Calculated properties

Q: What does G0W0@ωB97X-D3(BJ)//ωB97X-D3(BJ) give for gaseous CoCl2 (name: cobalt dichloride) (remark: not checked against measurements)?
A: The EB of occupied level 13 (numbered from the HOMO, degenerate levels grouped) is 24.9 eV and the EB of occupied level 14 (numbered from the HOMO, degenerate levels grouped) is 25.2 eV.

Q: What does ωB97M(2) with measured sublimation enthalpies give for the reaction Ru(C6H6)(chd)(g) + 8 H2(g) → Ru(s) + C6H6(g) + 6 CH4(g) (chd: 1,3-cyclohexadiene) (remark: the same calculation in ωB97M-V missed its lab check)?
A: The ΔH_rxn(298 K) is -6.27 eV.